* Ta2WCo in #225: DFT (PBEsol) DOS within ~0.4 eV of EF 0.709 states/eV per atom, spin polarization near the Fermi level 20.41 %, maximum local spin moment 1.035 μB
* Fe2PdPtNi4 in Pmm2, 1 + 1 superlattice: EAM (force field) B0 168 GPa
* MgSiS3, sheet, two layers, parallel, S over a deeper S: DFT-LDA (remark: doubtful) E_vac − EF 5.19 eV
* Re6GaIr in #129, 2 + 2 superlattice: DFT (r2SCAN) density 19.51 g/cm^3, average nearest-neighbor distance 2.667 Å, a-axis lattice constant 3.897 Å, c-axis lattice parameter 15.45 Å, mean Ir–neighbor distance (12 nearest neighbors) 2.737 Å, mean Ga–neighbor distance (12 nearest neighbors) 2.763 Å
* ordered TaTiSi1.5Ge0.5 in #25, 2 + 2 superlattice: DFT (PBEsol) E_f -0.44 eV atom⁻¹
* CoNiCu2 in #10, 1 + 1 superlattice: DFT (PBEsol) DOS within ~0.4 eV of EF 0.839 states/eV per atom, spin polarization near the Fermi level -57.23 %, maximum local spin moment 1.787 μB
* CsNaTe in #129: GW (G0W0@LDA) calculated energy gap 2.78 eV
* Sr2NbTiO6 in #123: DFT (PBE) DOS within ~0.4 eV of EF 0.194 states/eV per atom
* InGaSe2, sheet, two layers, turned 180°, Se over Se: PBE+D3 (remark: doubtful) EA 4.30 eV
* BiSbSe2Te, two-dimensional structure, two layers, turned 180°, Se over Te: PBE+D3(BJ) VBM depth below vacuum 5.30 eV
* ordered YAlSi0.5Ge0.5 in #38, 1 + 1 superlattice: DFT-LDA DOS within ~0.4 eV of EF 0.286 states/eV per atom
* CrS2 in #122: DFT (PBE) maximum local spin moment 2.134 μB
* ZrSSe in #24: MACE-MPA-0+D3(BJ) (machine-learned potential) (remark: doubtful: it relaxed to a cell whose proportions differ from the given one's by over 8%) E_f -1.11 eV atom⁻¹
* K2ClBr in R-3m: DFT (PBE) (remark: doubtful) harmonic mean of the directional hole effective masses 1.840 m_0
* ordered W0.5Mo0.5Co3 in #187: RPBE V/N 11.8 A^3/atom
* Ti2HfSiS8 in #47, 1 + 1 superlattice: LAK (remark: doubtful: it includes the strain energy of another functional's geometry) E_f -1.16 eV atom⁻¹
* ZrTaW in #74: EAM (force field) polycrystalline shear modulus in the Voigt-Reuss-Hill approximation 79.54 GPa, Hill Young's modulus EH 208.5 GPa, highest Gamma-point phonon wavenumber of the calculated cell 356.0 cm-1
* CoPdNi in #156: PET-OMat-S (machine-learned potential) polycrystalline shear modulus in the Voigt-Reuss-Hill approximation 81.54 GPa, Hill Young's modulus EH 212.9 GPa, second-order elastic constant C11 315.2 GPa, second-order elastic constant C12 132.4 GPa, second-order elastic constant C13 102.8 GPa, second-order elastic constant C33 333.7 GPa
* TiTaRu2 in #123: DFT (PBEsol) E_f -0.53 eV atom⁻¹
* ordered In0.5Ga0.5S0.5Se0.5, two-dimensional structure, two layers, turned 180°, S over Se: vdW-DF2 (remark: doubtful) VBM depth below vacuum 5.66 eV
* NbSbTe8 in #83, 2 + 2 superlattice: DFT (PBE) DOS within ~0.4 eV of EF 0.392 states/eV per atom
* Mo2Ni2Cu2AlIr in #47, 1 + 1 superlattice: DFT (PBEsol) E_f 0.03 eV atom⁻¹
* ordered In0.5Ga0.5S, two-dimensional structure, two layers, parallel, S over S: rVV10 calculated minimum vertical band gap 1.604 eV
* ordered ZnS0.5Se0.5 in #115: Stillinger-Weber (force field) V/N 21.5 A^3/atom